Calculated properties

Q: What does r2SCAN+rVV10 give for the reaction GaCl3(g) → GaCl2* + Cl* (dissociative adsorption; GaCl2 goes to the As atom and Cl to the Al atom) at two bonded surface atoms (bare Al and bare As) on clean AlAs(110) surface (1.36 nm² supercell) (remark: the saddle may be that of another motion)?
A: The saddle-point distance R(Ga···As) of the bond formed in the reaction is 2.35 angstrom, the saddle-point distance R(Cl···Al) of the bond formed in the reaction is 2.13 angstrom and the TS bond length of the scissile Ga-Cl bond is 3.86 angstrom.

Q: What does r2SCAN+rVV10 give for the reaction Ga(C2H5)3(g) → Ga(C2H5)2* + C2H5* (dissociative adsorption) at two atoms of one trimer (bare As and bare As) on clean (111)B surface of InAs with 2×2 reconstruction (1.92 nm² surface cell)?
A: The TS distance between the Ga and As atoms that become bonded is 2.61 angstrom, the TS distance between the C and As atoms that become bonded is 2.38 angstrom, the d(Ga–C) at the TS (bond cleaved) is 2.32 angstrom and the lower bound on ν‡ (imaginary mode, absolute value) is 136 cm-1.